C2H6Zn (P21/c); HSE06+D3(BJ) (remark: doubtful); hole eff. mass (directional harmonic avg.) 2.435 m₀
SiH2Br2 (C2/c), under an applied pressure of 2 GPa; rVV10 (remark: doubtful); hole eff. mass (directional harmonic avg.) 1.406 m₀
C5H4I2OS2 (C2/c); DFT-LDA; hole eff. mass (directional harmonic avg.) 0.899 m₀
SnBrI (Pnma); DFT-LDA; hole eff. mass (directional harmonic avg.) 0.446 m₀; Hill shear modulus 11.01 GPa; isotropic Young's modulus in the Voigt–Reuss–Hill (VRH) scheme 28.00 GPa; isotropic Poisson ratio (VRH) 0.271
Li3Sc3Pd2PtSi3 (Imm2); revTPSS (remark: doubtful); hole eff. mass (directional harmonic avg.) 0.352 m₀
NaSbO3 (Cmcm), uniaxially strained by -2% along [010]; optB88-vdW; hole eff. mass (directional harmonic avg.) 1.558 m₀
Ba2ScNbO6 (Amm2), -4.5% biaxial strain in the (010) plane; DFT (PBEsol) (remark: doubtful); hole eff. mass (directional harmonic avg.) 0.798 m₀
SbCl5 (P63/mmc), at 0.5 GPa; r2SCAN+D4 (remark: doubtful); hole eff. mass (directional harmonic avg.) 3.598 m₀